{"compound": "InBiS", "system": "Se_S center in a sheet, on 1 of 12 sublattice sites", "method": "HSE06", "electron affinity [eV]": 3.22}
{"compound": "Rb2AgCl7", "space_group": "C2/m", "system": "neutral Cl vacancy (next to 2 Cl), 40-atom cell", "method": "HSE06", "remark": "doubtful: the result may have an error that comes from the set-up or the analysis", "calculated widest gap near the Fermi level [eV]": 0.902}
{"compound": "LaRh2P2(100) slab", "space_group": "I4/mmm", "system": "film 4.1 angstroms in thickness", "method": "HSE06", "calculated band gap [eV]": 0.00}
{"compound": "Cu2B2S3Se", "space_group": "C2", "system": "Pd_Cu center, on 1 of 8 sublattice sites", "method": "HSE06", "remark": "doubtful: a hybrid seldom loses a moment, so this one has probably kept a false state from its start", "calculated widest gap near the Fermi level [eV]": 1.700, "calculated gap between filled and empty levels [eV]": 0.000, "net spin moment of the cell [μB]": 0.000, "largest spin moment on one atom [μB]": 0.000}
{"compound": "VNb2TaC4", "space_group": "R-3m", "system": "N_C center (next to 3 Nb and 3 Ta), on 1 of 16 sublattice sites", "method": "r2SCAN+SOC", "substitution energy [eV]": -0.96}
{"compound": "Zr4SiC2", "space_group": "P2_1/m", "method": "HISS", "density of states within about 0.4 eV of the Fermi level [states/eV per atom]": 0.339}
{"compound": "Ba2YO3F(100) slab", "space_group": "P4/nmm", "system": "film 4.3 angstroms in thickness", "method": "r2SCAN+D3(BJ)", "surface energy [J/m²]": 0.75}
{"compound": "α-quartz SiO2", "space_group": "P3221", "system": "(0001) surface, 5.5 Å film", "expt.": "SiO2 (amorphous): ionisation energy 9.4 eV", "method": "LDA", "ionization energy [eV]": 8.27}
{"compound": "Pt5Ni4(110) slab", "space_group": "I4/mmm", "system": "film 17.0 angstroms in thickness", "method": "PBEsol", "magnetic moment [μB per atom]": 0.50}
{"compound": "InAl3AsSb3", "space_group": "Amm2", "method": "r2SCAN", "calculated widest gap near the Fermi level [eV]": 0.725, "calculated gap between filled and empty levels [eV]": 0.725}
{"compound": "ZrAsS", "space_group": "C2/m", "system": "neutral v_S center, periodic cell with 30 atoms", "method": "r2SCAN", "mean outward shift of the defect site's first shell of neighbours [Å]": 0.153, "largest shift of a host atom [Å]": 0.158}
{"compound": "Na4RuH6", "space_group": "R-3c", "system": "Fe_Ru center, on 1 of 4 sublattice sites", "method": "OFR2", "remark": "doubtful: it includes the strain energy of another functional's geometry", "substitution energy [eV]": 0.84}
{"compound": "In5Al2As4Sb3", "space_group": "Cm", "method": "HSE06", "calculated gap between filled and empty levels [eV]": 0.054}
{"compound": "BaMg4In8", "space_group": "C2/m", "system": "neutral v_In center (site 1 of 4), pure-element reservoirs, 26-atom supercell", "method": "MACE-MPA-0 (machine-learned potential)", "formation energy [eV]": 0.68}
{"compound": "RbAgC2(110) slab", "space_group": "P4/mmm", "system": "film 15.8 angstroms in thickness", "method": "PBEsol", "ionization energy [eV]": 5.03}
{"compound": "ScBi2S4Br", "space_group": "C2/m", "system": "neutral Bi vacancy, 48-atom cell", "method": "r2SCAN", "net spin moment of the cell [μB]": 1}
{"compound": "TaNb2WS8", "space_group": "R3m", "system": "neutral Ta-on-Nb antisite (site 2 of 2), 36-atom cell, from the pure elements", "method": "HSE06+D3(BJ)", "remark": "doubtful: it includes the strain energy of another functional's geometry", "formation energy [eV]": -0.08}
{"compound": "Y6RuIn2", "space_group": "P31m", "system": "Zr_Y center (14-fold site), on 1 of 18 sublattice sites", "method": "r2SCAN", "density of states within about 0.4 eV of the Fermi level [states/eV per atom]": 1.099}
{"compound": "KLiS(11-20) slab", "space_group": "P6_3/mmc", "system": "film 8.3 angstroms in thickness", "method": "HSE06", "mean distance to the nearest neighbour [Å]": 2.532, "distance between the film's outermost nuclei [Å]": 6.534, "shortest distance between two atoms [Å]": 2.199}
{"compound": "PbHgZn2Te4", "space_group": "Pmm2", "system": "neutral Hg_Pb center, pure-element reservoirs, 32-atom supercell", "method": "r2SCAN", "formation energy [eV]": 0.00}
{"compound": "TiVMn2S8", "space_group": "P-1", "method": "BEEF-vdW", "calculated band gap [eV]": 0.00}
{"compound": "TaMo4S6Se4", "space_group": "Cm", "system": "P_Se center (site 2 of 4), on 1 of 8 sublattice sites", "method": "rev-vdW-DF2", "density of states within about 0.4 eV of the Fermi level [states/eV per atom]": 0.316}
{"compound": "HfTi4MoN6(100) slab", "space_group": "C2/m", "system": "film 4.5 angstroms in thickness", "method": "r2SCAN+D3(BJ)-ATM", "density of states within about 0.2 eV of the Fermi level [states/eV per atom]": 0.494}
{"compound": "SrMg8Ir4", "space_group": "I4/mmm", "system": "neutral Mg interstitial, 52-atom cell", "method": "PBEsol", "density of states within about 0.4 eV of the Fermi level [states/eV per atom]": 0.617}